DFT results

| crystal | symmetry | system | theory | remark | result |
|---|---|---|---|---|---|
| orthorhombic As₆AuPd₂ | No. 29 | (010) face | RPBE | - | ΔE_H (RPBE) 0.10 eV |
| PrPtSn | P-62m | (11-21) surface | RPBE | - | ΔE_H (RPBE) -0.44 eV; DFT-RPBE CH₃ adsorption energy 0.74 eV; RPBE adsorption energy difference ΔE_H − ΔE_CH₃ -1.17 eV |
| Cr8Se13 | C2/m | (100) surface, slab: large | RPBE | relaxed again to an a axis 7% longer than its try's | ΔE_H (RPBE) -0.18 eV; DFT-RPBE OH adsorption energy 0.95 eV; RPBE adsorption energy difference ΔE_H − ΔE_OH -1.14 eV |